ordered Zn0.75Cd0.25As2 (space group P-3m1)
functional: LDA
CdAs2–ZnAs2 mixing energy (P-3m1 endmembers as reference): 9.355 meV atom⁻¹